We ran HSE06 hybrid DFT on Si on C's site near the interface of SiO2 on 4H-SiC(11-20) (6.8 Å into the 4H-SiC from interface 2, at a site bonded to 4 Si) (remark: one site in one model) and found that its total spin magnetisation in charge state 0 is 0.00 Bohr magnetons, its nearest-neighbor distance of the Si atom, to Si, charge state 0 is 2.15 Å and its IAO atomic charge of Si for the defect in charge state 0 is -0.27 e.